First-principles data

Formula & Symmetry & System & Theory & Remark & Result \\
\hline
Pt$_{3}$Rh$_{4}$Se$_{11}$S$_{2}$ & P3, No. 143 & - & r2SCAN+rVV10 & - & volume per atom 19.7 Å³ per atom \\
ScAl & I-4 & - & r²SCAN & the magnetic order is undecided & magnetization M 0.04 Bohr magnetons per atom \\
TiGe$_{2}$Si$_{9}$N$_{16}$(100) surface & Pm, No. 6 & - & r²SCAN & - & surface energy per unit area 2.04 J/m^2 \\
Nb$_{3}$Sb & Pm$\bar{3}$n, No. 223 & O$_{\mathrm{i}}$ & r²SCAN & - & binding energy (BE) of one additional O atom 2.32 eV; relaxation volume Ω$_{rel}$ of an interstitial oxygen atom 10.8 Å3; O-induced change in net cell magnetic moment (one atom added) 0.00 μ_B \\
K$_{2}$PdS & P3$_{1}$21, No. 152 & - & HSE & - & formation energy from the elements -0.70 eV per atom \\
ReAlSi & P4/nmm, No. 129 & - & r²SCAN & - & density ρ 9.89 g/cm^3; E$_{hull}$ (compound itself excluded from the hull) -126 meV per atom; cohesive energy 5.79 eV per atom \\
Ti$_{2}$Ag$_{3}$C(0001) surface & P$\bar{3}$m1, No. 164 & - & the study of adsorption in HSE06 (starting from r2SCAN's structures) & on one of two sides that nearly tie & adsorption energy E$_{ads}$ of O at the HSE06 level 2.67 eV \\
Ca$_{2}$CuAsTe & P6$_{3}$/mmc, No. 194 & - & r2SCAN+rVV10 & - & volume per atom 24.1 Å³ per atom \\
Sc3AlO6 & R-3 & - & HSE & - & volume per atom 10.9 Å³ per atom \\
neodymium dioxycarbonate & Cmcm, No. 63 & - & r²SCAN & - & bulk modulus B$_{0}$ 128 GPa \\
Cs2AgAsTe4 & Fddd & (133) surface & r2SCAN+rVV10 & - & surface energy per unit area 0.22 J/m^2 \\
Ca$_{2}$MgFe(CO$_{3}$)$_{4}$ & P$\bar{1}$, No. 2 & - & r2SCAN+U & - & formation energy from the elements -2.24 eV per atom \\